Simulation summary

Task: estimate the r2SCAN result for a Zn atom (bonded to 4 O; 3.62 Å from the defect) at interstitial H (charge +1; as a hydroxyl; nearest metals In at 2.6 Å, In at 2.7 Å, In at 3.0 Å, In at 3.1 Å and In at 3.1 Å) in a-InZnO (In:Zn = 2:1) (remark: such values missed their lab check; a learned potential made the glass; includes a lasting rearrangement of the glass).
Answer: ⁶⁷Zn NMR quadrupolar coupling parameter C_Q 33.9 MHz and electric field gradient asymmetry parameter 0.72

Task: estimate the rev-vdW-DF2 on r2SCAN+rVV10 geometries result for the reaction Si-Si + H2S → Si-SH + H-Si of one molecule with one Si-Si bond in amorphous hydrogenated silicon with 10 at.% hydrogen content (simulated as H12Si108) (at one 2.41 Å bond picked as typical, with the attacked Si bonded to 4 Si, and the leaving Si to 4 Si at angles of 90°, 107° and 118° to the bond) (remark: not checked against measurements; a learned potential made the glass; some cells of the glass have a lower form).
Answer: relative energy ΔE of the reactant complex (free gas + empty glass = 0) 0.20 eV

Task: estimate the HSE06-D3(BJ)//r2SCAN+rVV10 result for the reaction Sc(NMe3)2* + 3 F* → Sc vacancy + ScF3(NMe3)2(g) at a top Sc atom (originally bonded to 5 F) on ScF3(100) at its fivefold site (1.62 nm² cell) (remark: not checked against measurements; a state may be metastable; includes a rearrangement of the surface; the vacancy's form may be peculiar to r2SCAN+rVV10).
Answer: energy cost of releasing the etch product from the surface into the gas phase 3.78 eV

Q: What does ωB97M-V//r2SCAN+rVV10 give for the reaction Y(dmae)2* + Hdmae(g) → Y(dmae)3* + H* (on O) (dmae = 2-dimethylaminoethoxide) at a top Y atom (originally bonded to 5 O) on bare bixbyite Y2O3(111) (1.94 nm² cell) (remark: not checked against measurements; a state may be metastable)?
A: The ΔE_uptake of the ligand is -2.14 eV.

Task: estimate the PBEsol result for a lone Zr ad-atom on Mo(100) (remark: the same calculation in r2SCAN+rVV10 missed its lab check on metal adatoms).
Answer: adatom binding energy relative to the free atom (negative = bound) -7.588 eV

Task: estimate the PBEsol result for the band of the O-H stretch of OH bonded to Ga (one mode per cell) at the reacting site after the step O-H* + SiMe3(NMe2) → O-SiMe3* + HNMe2 on a-InGaZnO4 terminated by OH at an areal density of 6.9 nm⁻² (1.2 nm² cell) (remark: such values missed their lab check in r2SCAN+rVV10; one small patch, and a learned potential made the glass; the product may have lower forms).
Answer: ν̃_harm 3706 cm⁻¹

Task: estimate the harmonic transition-state theory on rev-vdW-DF2 result for the reaction Mo(N(CH3)2)4* → Mo(N(CH3)2)3* + N(CH3)2* on Si-terminated tetragonal MoSi2(112) precovered with 1.2 N(CH3)2 per nm² (1.65 nm² cell) (remark: this method missed its lab check on clean surfaces' barriers; the saddle has no imaginary mode on a rigid slab; the barrier may be too low, as DFT didn't follow the whole path).
Answer: log10 of the forward rate coefficient in s⁻¹ at 200 °C 12.7, log10 of the forward rate coefficient in s⁻¹ at 300 °C 12.7, log10 of the forward rate coefficient in s⁻¹ at 400 °C 12.7, log10 of the reverse rate constant in s⁻¹ at 300 °C, per site at unit coverages -9.7 and log10 of the reactive sticking coefficient at 300 °C, neglecting site blocking by the layer 0.0

Task: estimate the r2SCAN result for B bound to the Zr vacancy in ZrC [Fm-3m] (B next to 4 C, host C displaced off the lattice sites).
Answer: B vibrational energy ħω (lowest of three modes, frozen host lattice) 40 meV, B vibrational energy ħω (middle of three modes, frozen host lattice) 51 meV and highest B vibrational frequency ħω in the rigid-lattice approximation 88 meV

Task: estimate the r2SCAN+rVV10//rev-vdW-DF2 result for the reaction TiCpCl3(g) + 1/2 Si2Cl6(g) + 7/2 H2(g) → TiSi(s) + CpH(g) + 6 HCl(g) (remark: this method missed its lab check, putting depositions too far uphill).
Answer: electronic energy of reaction 5.82 eV, Gibbs free energy of reaction at 200 °C and 1 bar partial pressure of each gas 4.37 eV, Gibbs free energy of reaction at 300 °C and 1 bar partial pressure of each gas 4.06 eV and Gibbs free energy of reaction at 400 °C and 1 bar partial pressure of each gas 3.77 eV

Q: What does r2SCAN give for NbAl3 [I4/mmm] (D022 structure, in uniaxial strain normal to (100), lateral lattice held)?
A: The strain energy at 1.2% tensile strain is 1.9 meV atom⁻¹, the strain energy at 3% tensile strain is 11.3 meV atom⁻¹, the strain energy at 6% tensile strain is 43.2 meV atom⁻¹, the strain energy at 9% tensile strain is 92.6 meV atom⁻¹, the strain energy at 12% tensile strain is 156.7 meV atom⁻¹ and the strain energy at 15% tensile strain is 232.6 meV atom⁻¹.

Task: estimate the r2SCAN result for AlP [F-43m] (in tension along [111], other stresses relaxed).
Answer: lateral strain ε_lat normal to the plane containing the load axis and [1-10] at 15% longitudinal tensile strain -1.8 %, lateral strain ε_lat normal to the plane containing the load axis and [1-10] at 17.5% longitudinal tensile strain -1.9 % and lateral strain ε_lat normal to the plane containing the load axis and [1-10] at 20% longitudinal tensile strain -1.8 %

Task: estimate the HSE06 result for a S-on-As substitution adjacent to an interstitial H atom in GaAs (charge +1, spin 1/2, about C3v symmetry, nucleus: As with 4 Ga at 2.42 to 2.46 Å, 3.64 Å from the atom with the most spin, mean of 3 alike) (remark: this charge is never the stable one).
Answer: C_Q(⁷⁵As) 12.8 MHz, asymmetry parameter η 0.64 and Voronoi spin population of the atom 0.005 electrons

Task: estimate the RPBE result for interstitial B at the Σ5 (210)[001] symmetric tilt grain boundary in fcc Cu (one B atom per 0.14 nm² of boundary, pulled along its normal at 0 K with the lateral lattice held, 30-site bicrystal 3.6 Å across at its narrowest with boundaries 12 Å apart, strain counted from the clean bicrystal's length, tension positive).
Answer: tensile stress at 0% strain -2.6 GPa, tensile stress at 3% strain 2.6 GPa, tensile stress at 6% strain 6.9 GPa, tensile stress at 9% strain 10.3 GPa, tensile stress at 12% strain 12.7 GPa and tensile stress at 15% strain 14.2 GPa

Q: What does a collision-limit estimate on r2SCAN-D4//PBE0-D3(BJ) give for the gas-phase reaction Pt(C5Me5)Me3 → Pt(C5Me5)Me2 + Me (remark: not checked against measurements)?
A: The log10 of an upper bound on the high-pressure rate constant in s⁻¹ at 200 °C is -2.5 and the log10 of an upper bound on the high-pressure rate constant in s⁻¹ at 300 °C is 1.2.

Task: estimate the B2GP-PLYP-D3(BJ)//ωB97X-D3(BJ) result for the gas-phase ion-pair formation e⁻ + MnCp(CO)2(NH3) → MnCp(CO)(NH3)⁻ (as loosely held pieces) + CO⁺ + e⁻ (remark: not checked against measurements; the double hybrid and the other functionals disagree).
Answer: thermochemical threshold at 0 K 16.74 eV

Q: What does r2SCAN ΔSCF give for an O atom (neighbours Ga at 1.83 Å (which has 4 O), Ga at 1.87 Å (4 O), Zn at 1.97 Å (4 O); 2.84 Å from the defect) at an O vacancy holding one H (charge +1; as H on metal; the missing O was bonded to 3 Ga; nearest metals Ga at 1.8 Å, Ga at 1.9 Å, Ga at 2.9 Å, Ga at 3.5 Å and Zn at 3.5 Å) in a-GaZnO (Ga:Zn = 2:1) (remark: not checked against measurements; a learned potential made the glass; without the cell's charged background, about 0.2 eV higher per unit of positive charge)?
A: The O 1s core-level binding energy shift relative to the O average in the defect-free film is 0.48 eV.

Task: estimate the LAK ΔSCF on r2SCAN geometries result for an O atom (neighbours Ga at 1.85 Å (which has 4 O), In at 2.19 Å (5 O), In at 2.20 Å (6 O), In at 2.39 Å (6 O); 2.52 Å from the defect) at an O vacancy (charge +2; the missing O was bonded to 3 In; nearest metals In at 1.8 Å, In at 2.1 Å, In at 2.5 Å, In at 3.3 Å and Ga at 3.3 Å) in a-InGaO (In:Ga = 2:1) (remark: not checked against measurements; a learned potential made the glass; includes a lasting rearrangement of the glass; without the cell's charged background, about 0.2 eV higher per unit of positive charge).
Answer: O 1s core-level binding energy shift relative to the O average in the defect-free film 0.64 eV

Task: estimate the r2SCAN result for the reconfigured defect derived from H substituting for Al in CuAl [C2/m] (begun on the 4i Al site whose nearest neighbor is Cu at 2.50 Å, cell with β = 125°) (remark: a host atom left its site as it relaxed).
Answer: relaxation volume in a 240-site supercell -3.8 Å3, minimum interatomic distance between the defect atom and Cu 1.70 Å and displacement of the H defect atom from its original site 1.32 Å

Task: estimate the r2SCAN with HSE06 band edges result for a Fe-on-Ti substitution in rutile TiO2 [P42/mnm] (remark: a further charge may be stable; a charge may not be stable; this method missed its lab check).
Answer: highest stable defect charge state 3 e

Task: estimate the harmonic transition-state theory on optB88-vdW//rev-vdW-DF2 result for (CH3)2NNH2* → CH3N(CH2)NH2* + H* on Rh(111) already carrying 3.0 × 10¹⁴ PF3/cm² (1.01 nm² cell) (remark: the same calculation in rev-vdW-DF2 missed its lab check on clean surfaces' barriers; the barrier may be too high, as the path starts above the reactants' lowest state; the layer rearranges into a higher form than its reference, and a lower one may exist; any barrier to entering the layer is left out; may be too fast, as any rise to the separated fragments isn't counted).
Answer: log10 of the reactive sticking coefficient at 300 °C, neglecting site blocking by the layer 0.0

Task: estimate the r2SCAN + one-dimensional multiphonon theory with HSE06 coupling result for Mg on Ga's site next to a vacancy of Ga in β-Ga2O3 [C2/m] (on the Ga site with 4 O neighbours at a mean 1.84 Å and the Ga site with 6 O neighbours at a mean 2.00 Å, net spin 2 μB at charge -2 and 1 μB at charge -3, in a metastable form at charge -2) (remark: the pair isn't bound at some charges; an unsure charge correction; its two charges lie on unlike sites; from an extrapolated curve; other routes probably dominate; depends on where the coupling is taken; such values missed their lab check badly, and real capture can be far faster).
Answer: direct nonradiative multiphonon electron capture cross section at T = 300 K, initial charge state -2 2.1e-24 cm²

Task: estimate the PBEsol result for Ruddlesden-Popper Ca4Hf3O10 ((001) film at +2% biaxial strain, space group P21/c, the ideal Ruddlesden-Popper cell's axes a ≤ b, single domain at 0 K and fixed strain) (remark: not checked against measurements; the Ruddlesden-Popper cell can't hold tilts that may lower it).
Answer: smallest principal value of the zero-frequency dielectric tensor 20.9, principal static dielectric constant ε_2 (ε_1 ≤ ε_2 ≤ ε_3) 30.8 and highest principal value of the static permittivity tensor 31.8

Q: What does r2SCAN give for an O atom (bonded to 4 In at 2.14 to 2.29 Å) (the higher in coupling of 2 such) in amorphous In2O3 (defect-free, quenched sample 5) (remark: such values missed their lab check; a learned potential made the glass)?
A: The nuclear quadrupole coupling constant C_Q of ¹⁷O is 2.09 MHz and the electric field gradient asymmetry parameter is 0.48.

Task: estimate the HSE06 result for a C-on-Al substitution adjacent to a F-on-O substitution in α-Al2O3 (charge +1, spin 1/2, about C1 symmetry, nucleus: F with 3 Al at 1.85 to 2.11 Å, part of the defect, 2.97 Å from the atom with the most spin) (remark: in a test radical the isotropic part was over 25% off the all-electron value).
Answer: isotropic ¹⁹F hyperfine coupling constant 11.4 MHz and ¹⁹F dipolar hyperfine coupling T (A∥ = A_iso + 2T) 2.14 MHz

Q: What does LDA + Landauer transport give for the L10 TiAl(101) / 7.2 Cl atoms per nm² / L10 TiAl(101) junction (listed from the bottom up, close-packed rows parallel, the two leads aligned) (remark: the same calculation in r2SCAN missed its lab check on sharp joins of pure metals; an idealized interface; its magnetic state is unsure; a lower structure may exist)?
A: The spin-up areal resistance is 4.80 fΩ m² and the spin-down resistance-area product is 4.80 fΩ m².

Task: estimate the transition-state theory on RPBE//r2SCAN+rVV10 result for the etch step (*Si)SiF3 + Br(g) → *Si• + SiBrF3(g) (Br• breaking the last Si-Si back bond; once the site has reacted with 2 F2) on Si(110), with one F on each top Si atom (1.25 nm² cell) (remark: r2SCAN+rVV10 missed its lab check on barriers; a lower path may exist; semilocal DFT tends to lower or remove radicals' barriers; without the halogen atom's spin-orbit coupling).
Answer: log10 of the rate per vacant site in s⁻¹ for barrier crossing from the gas phase, 1 Torr and 25 °C -5.7, log10 of the rate per vacant site in s⁻¹ for barrier crossing from the gas phase, 1 Torr and 250 °C -1.5 and log10 of the rate per vacant site in s⁻¹ for barrier crossing from the gas phase, 1 Torr and 600 °C 0.8

Q: What does r2SCAN+rVV10 + harmonic transition-state theory on rescaled rev-vdW-DF2 geometries and vibrations give for O diffusion toward the bulk at the Si-terminated PtSi(011) surface (axes b < a < c, 1.3 O atoms/nm², from its most stable site on the surface to that up to 2.37 Å deep) (remark: not checked against measurements; metastable, as a structure with a displaced host atom lies lower; the saddle leads to a state with a displaced host atom)?
A: The log10 k (k in s⁻¹) at 200 °C is -17.1, the log10 k (k in s⁻¹) at 300 °C is -12.0 and the log10 k (k in s⁻¹) at 400 °C is -8.4.

Task: estimate the r2SCAN+rVV10 result for the etch step Br2(g) → Br (on 1 O) + Br (on 1 Sn) (Br2 breaking its Br-Br bond) on pristine rutile SnO2(110) (1.29 nm² cell) (remark: not checked against measurements; may be too low, as electrons may enter the slab's coarsely sampled conduction band; sensitive to the slab's thickness).
Answer: activation energy from the adsorbed state 0.32 eV, energy of the transition state with respect to the infinitely separated reactants -0.78 eV and reverse activation energy 0.47 eV

Q: What does ωB97M-V//ωB97X-D3(BJ) give for the gas-phase dissociative ionization e⁻ + BH(tBu)2 → BH(tBu)⁺ (rearranged) + tBu + 2 e⁻ (remark: not checked against measurements)?
A: The thermochemical threshold at 0 K is 9.70 eV.

Task: estimate the rev-vdW-DF2//r2SCAN+rVV10 result for the etch step SF6(g) → 2 F (each on 2 Sr) + SF4 (on 1 Sr), where the SF4 is held only through its F, with no bond from its S to the surface (SF6 breaking its S-F bond) on bare SrO-terminated tetragonal SrTiO3(001) (1.21 nm² cell) (remark: not checked against measurements; a spin crossing wasn't calculated).
Answer: activation energy from the adsorbed state 0.11 eV, E_TS − E_separated reactants -0.08 eV, reverse activation energy 1.19 eV and overall barrier (largest rise from any state to a later one) 0.11 eV

Q: What does ωB97M-V/SMD//B3LYP-D4 give for the intermediate in the aqueous cleavage of the Si-O bond of Si(OSiH3)2(CH3)-OSiH3 (a cluster model of a low-k organosilicate) by water (helped by acetic acid) (3 further explicit waters, etchant at 1 mol/L, associative path; at this point: adduct)?
A: The Wiberg bond order (WBO) of the silicon–oxygen bond to the leaving group is 0.57, the IAO partial charge of the central Si is 1.77 e and the leaving O atom charge (IAO) is -1.02 e.

Task: estimate the optB88-vdW//rev-vdW-DF2 result for SiH3Cl* → SiH3* + Cl* on Si-terminated tetragonal WSi2(112) with 8.0 Cl/nm² preadsorbed (1.24 nm² cell) (remark: the same calculation in rev-vdW-DF2 missed its lab check on clean surfaces' barriers; the layer has a lower arrangement that the search missed; the surface itself rearranges; may include a further rebuilding of the surface).
Answer: apparent activation barrier, referenced to the gas-phase reactant 1.86 eV and change in transition-state energy from the clean surface, with both energies relative to the gas 1.92 eV